{"compound": "Cd3Te2Se", "space_group": "Cc", "system": "(010) slab", "method": "r2SCAN+rVV10", "semi-local DFT electron affinity (EA) [eV]": 4.44, "semilocal ionisation potential IP = E_vac − EV [eV]": 5.57}
{"compound": "Sc2TeO6", "space_group": "P321", "system": "(03-32) slab", "method": "r2SCAN+rVV10", "remark": "about 0.4 eV more on a face of like energy", "semi-local DFT electron affinity (EA) [eV]": 3.84, "semilocal ionisation potential IP = E_vac − EV [eV]": 7.57}
{"compound": "Cs4TlBr6", "space_group": "P4/mnc", "system": "(101) slab", "method": "r2SCAN+rVV10", "remark": "the crystal distorts in a learned potential", "semi-local DFT electron affinity (EA) [eV]": 4.42, "semilocal ionisation potential IP = E_vac − EV [eV]": 4.60}
{"compound": "Ag3AsS4", "space_group": "Pmn21", "system": "(010) slab", "method": "r2SCAN+rVV10", "semi-local DFT electron affinity (EA) [eV]": 4.86, "semilocal ionisation potential IP = E_vac − EV [eV]": 5.82}
{"compound": "AgAl3As2Te2", "space_group": "P-4m2", "system": "(001) surface", "method": "r2SCAN+rVV10", "semi-local DFT electron affinity (EA) [eV]": 3.34, "semilocal ionisation potential IP = E_vac − EV [eV]": 4.46}
{"compound": "ordered AgTe0.5S1.5", "space_group": "Cc", "system": "(11-1) slab", "method": "r2SCAN+rVV10", "remark": "about 0.4 eV more on a face of like energy", "semi-local DFT electron affinity (EA) [eV]": 4.24, "semilocal ionisation potential IP = E_vac − EV [eV]": 5.53}
{"compound": "Tl3TaSe4", "space_group": "I-43m", "system": "(110) slab", "method": "r2SCAN+rVV10", "semi-local DFT electron affinity (EA) [eV]": 2.99, "semilocal ionisation potential IP = E_vac − EV [eV]": 5.42}
{"compound": "CdC2Se2O6F6", "space_group": "R-3", "system": "(0001) slab", "method": "r2SCAN+rVV10", "semi-local DFT electron affinity (EA) [eV]": 3.03, "semilocal ionisation potential IP = E_vac − EV [eV]": 7.25}
{"compound": "Rb2KAlP2", "space_group": "Ibam", "system": "(010) slab", "method": "r2SCAN+rVV10", "semi-local DFT electron affinity (EA) [eV]": 0.45, "semilocal ionisation potential IP = E_vac − EV [eV]": 1.69}
{"compound": "HfS3", "space_group": "P21/m", "system": "(001) surface", "method": "r2SCAN+rVV10", "semi-local DFT electron affinity (EA) [eV]": 4.77, "semilocal ionisation potential IP = E_vac − EV [eV]": 6.11}
{"compound": "RbNdTe4", "space_group": "P4/nbm", "system": "(001) surface", "method": "r2SCAN+rVV10", "remark": "4f levels left out", "semi-local DFT electron affinity (EA) [eV]": 1.08, "semilocal ionisation potential IP = E_vac − EV [eV]": 1.50}
{"compound": "Ag3PO4", "space_group": "P-43n", "system": "(110) slab", "method": "r²SCAN", "remark": "the crystal distorts in a learned potential", "semi-local DFT electron affinity (EA) [eV]": 4.94, "semilocal ionisation potential IP = E_vac − EV [eV]": 5.54}
{"compound": "Bi2O2(SO3)", "space_group": "P1", "system": "(11-1) slab", "method": "r2SCAN+rVV10", "semi-local DFT electron affinity (EA) [eV]": 4.35, "semilocal ionisation potential IP = E_vac − EV [eV]": 6.79}
{"compound": "LuGa(BO3)2", "space_group": "R-3", "system": "(10-14) slab", "method": "r2SCAN+rVV10", "semi-local DFT electron affinity (EA) [eV]": 1.88, "semilocal ionisation potential IP = E_vac − EV [eV]": 7.51}
{"compound": "Cu2HgSiSe3S", "space_group": "Cm", "system": "(110) surface", "method": "r²SCAN", "remark": "about 0.3 eV more on a face of like energy; a learned potential puts a cut that couldn't be used 0.11 J/m² lower", "semi-local DFT electron affinity (EA) [eV]": 4.49, "semilocal ionisation potential IP = E_vac − EV [eV]": 4.86}
{"compound": "Cd3BeSe4", "space_group": "P-43m", "system": "(110) slab", "method": "r2SCAN+rVV10", "semi-local DFT electron affinity (EA) [eV]": 4.35, "semilocal ionisation potential IP = E_vac − EV [eV]": 6.07}
{"compound": "Na2VF5", "space_group": "P21/c", "system": "(001) slab", "method": "r2SCAN+rVV10", "semi-local DFT electron affinity (EA) [eV]": 2.76, "semilocal ionisation potential IP = E_vac − EV [eV]": 4.02}
{"compound": "Ti3Sn2O10", "space_group": "Cmm2", "system": "(010) slab", "method": "r2SCAN+rVV10", "semi-local DFT electron affinity (EA) [eV]": 5.24, "semilocal ionisation potential IP = E_vac − EV [eV]": 7.44}
{"compound": "ordered BeTe0.5Se0.5", "space_group": "I-42d", "system": "(110) slab", "method": "r2SCAN+rVV10", "semi-local DFT electron affinity (EA) [eV]": 3.24, "semilocal ionisation potential IP = E_vac − EV [eV]": 5.69}
{"compound": "Ag2Te4O11", "space_group": "P-1", "system": "(001) surface", "method": "r²SCAN", "semi-local DFT electron affinity (EA) [eV]": 4.00, "semilocal ionisation potential IP = E_vac − EV [eV]": 5.97}
{"compound": "Zn2GaO2N", "space_group": "Cmc21", "system": "(100) slab", "method": "r2SCAN+rVV10", "semi-local DFT electron affinity (EA) [eV]": 4.34, "semilocal ionisation potential IP = E_vac − EV [eV]": 5.87}
{"compound": "CsNdS2", "space_group": "R-3m", "system": "(10-14) slab", "method": "r2SCAN+rVV10", "remark": "4f levels left out", "semi-local DFT electron affinity (EA) [eV]": 2.37, "semilocal ionisation potential IP = E_vac − EV [eV]": 4.77}
{"compound": "NaLa(CO3)2", "space_group": "Pmc21", "system": "(010) slab", "method": "r2SCAN+rVV10", "remark": "a learned potential puts a cut that couldn't be used 0.09 J/m² lower", "semi-local DFT electron affinity (EA) [eV]": 1.34, "semilocal ionisation potential IP = E_vac − EV [eV]": 6.18}
{"compound": "CsBrF", "space_group": "I4/mmm", "system": "(110) slab", "method": "r2SCAN+rVV10", "semi-local DFT electron affinity (EA) [eV]": 2.89, "semilocal ionisation potential IP = E_vac − EV [eV]": 5.94}